Within r²SCAN with semicore states, an O atom (bonded to 2 In and 2 Zn at 1.97 to 2.23 Å) in a-InZnO (In:Zn = 1:1) (quenched structure 4, no defects) (remark: such values missed their lab check; a learned potential made the glass) is found to have a ¹⁷O C_Q of -2.08 MHz.
the Σ19 (32-50) twin boundary in WC-type WC was studied in PBEsol (remark: not checked against measurements), where its W_sep equals 4.82 J/m².
The aluminum–boron complex (Al(C)–B(C)) in C (space group Fd-3m) (charge-state-specific ground-state geometry) was studied in HSE06, where its ΔE^f (q = 0, hydrostatic, ΔV/V0 = -1.5%) equals 471 meV, its ΔE^f (q = 0, hydrostatic, ΔV/V0 = +1.5%) equals -466 meV, its strain-induced change in formation energy of the defect in charge state 0, most favourable orientation, (001) biaxial strain of -2% equals 1048 meV, its strain-induced change in formation energy of the defect in charge state 0, most favourable orientation, (001) biaxial strain of +2% equals -1140 meV, its formation energy at -1% strain under [110] uniaxial stress relative to the unstrained crystal, charge state 0, energetically most favourable orientation equals 193 meV and its formation energy at +1% strain under [110] uniaxial stress relative to the unstrained crystal, charge state 0, energetically most favourable orientation equals -335 meV.
vacant O site near the junction of Si4O5N2 with the (001) surface of Si (0.3 Å into the amorphous Si4O5N2 from interface 1, total charge 0, reaction: Si-Si + HF → Si-F + H-Si) was studied in r²SCAN (remark: one path at one site in one model; not checked against measurements), where its reverse activation energy equals 2.69 eV.
SrTiO3 (space group Pm-3m) (cubic perovskite phase, pure shear stress on the (001) plane in the [110] direction) was studied in r²SCAN (remark: in r2SCAN the structure is unstable, or nearly so, even before it's strained), where its normal strain εn across the shear plane at γ = 1.4% equals 0.0 %, its normal strain εn across the shear plane at γ = 3.5% equals 0.0 %, its normal strain εn across the shear plane at γ = 7% equals 0.2 %, its normal strain εn across the shear plane at γ = 10.5% equals 0.4 %, its normal strain εn across the shear plane at γ = 14% equals 0.8 % and its normal strain εn across the shear plane at γ = 17.5% equals 1.3 %.
Within r²SCAN, a single N atom inserted into amorphous TaN (one simulation box, energy maximum along the lowest-barrier percolating route, surrounded by Ta at 1.96, 2.29 and 2.36 Å) (remark: a learned potential made the glass) is found to have an imaginary vibrational frequency of N in the fixed host (lowest of three modes) of 323 cm⁻¹, a ν2 of N (fixed host, ν1 ≤ ν2 ≤ ν3) of 419 1/cm and a N vibrational frequency (frozen host, highest of three modes) of 666 1/cm.
Within r²SCAN+rVV10, Si(110), with one H on each top Si atom, after adsorbing 1.6 HCl per nm² (1.25 nm² cell) (remark: a rebuilt layer, which a real surface needn't reach; from a provisional projection) is found to have an avg. ICOHP (Si–Si back bonds, intact), before modification, surface Si binding 1 added H of -5.56 eV and a ⟨ICOHP⟩ of intact Si–Si backbonds, after modification, surface Si with 1 added H of -5.61 eV.
the reaction MoO(acac)2(OH)* + H* → MoO(acac)2* + H2O* on Mo(321) (acac: acetylacetonate) was studied in optB88-vdW//rev-vdW-DF2 (remark: the same calculation in rev-vdW-DF2 missed its lab check; a lower path, on which other bonds change too, may exist; only an estimate, as no saddle converged), where its reaction barrier referenced to the separately adsorbed reactants equals 2.73 eV.
The reaction O-[C3H9Si]* + Hf(NMe2)4 → O-Hf(NMe2)3* + [C3H9Si]NMe2 (Hf(NMe2)4 = tetrakis(dimethylamido)hafnium) at a full inhibitor layer of hexamethyldisilazane (bound by SiMe3(NHSiMe3) + H* → SiC3H9* + SiC3H11N; 2.5 per nm²) on a-HfO2 (6.7 OH/nm²) (lateral cell area: 1.19 nm²) was studied in rev-vdW-DF2//r²SCAN+rVV10 (remark: not checked against measurements; one patch of a glass that a learned potential made; other bonds change too), where its reaction energy from the separated reactants to the adsorbed products equals -0.09 eV and its reaction energy from the separated reactants to the separated products equals -0.12 eV.
A C atom (in C13H17HfO4; bonded to 3 C and Hf) of the adsorbed product of the step O-Hf(MeCp)2(OMe)* + O3 → O-Hf(MeCp)(OMe)(MeCpO3)* (earlier: Hf(MeCp)2Me(OMe) binds at O-H and loses Me as CH4) on α-cristobalite SiO2(101) with 4.9 single silanols per nm² (coverage 0.61 per nm²) was studied in r²SCAN on r²SCAN+rVV10 geometries (remark: the product may have lower forms), where its initial-state Bader charge of C (no core hole) equals -0.14 e, its atoms-in-molecules (AIM) charge on C with the core vacancy present and its charge counted equals -1.25 e and its adsorbate's uptake of Bader electrons in response to core ionisation (overstates the charge transfer) equals 0.11.
the gas-phase reaction TaO(NMe2)3 → Ta(O)H(NMe2)2 + MeN=CH2 was studied in PBE0-D3(BJ) (remark: not checked against measurements), where its enthalpy of reaction at 298 K equals 196.0 kJ mol⁻¹ and its entropy of reaction at 298 K and 1 bar equals 177 J/(mol K).
Within B2GP-PLYP-D3(BJ)//ωB97X-D3(BJ), gaseous InMe3(thf) (name: trimethyl(tetrahydrofuran)indium) (remark: not checked against measurements; the ion is at best metastable) is found to have a negative-ion vertical detachment energy (ion made up of loosely held fragments) of 1.10 eV.